Computed values

| Formula | Symmetry | Case | Theory | Remark | Result |
|---|---|---|---|---|---|
| NaCl-type SrTe | - | -1.2% equibiaxial strain in (110) | DFT-LDA | - | harmonic mean of the directional hole effective masses 0.301 mₑ; strain-induced change in total energy 2.490 meV/atom; average of the two in-plane principal stresses (tension taken as positive) -0.975 GPa |
| ordered Mg₀.₅Zn₀.₅Te | R3m, No. 160 | - | PET-OMAD-S (machine-learned potential) | without LO-TO splitting | maximum zone-center phonon frequency (no LO-TO splitting) 261 cm⁻¹ |